First-principles data

With GGA-PBEsol, we obtain for zinc metasilicate (ZnSiO3) (space group P-1, triclinic) (remark: doubtful) a harmonic average of the effective mass of holes over crystal directions of 2.208 m₀.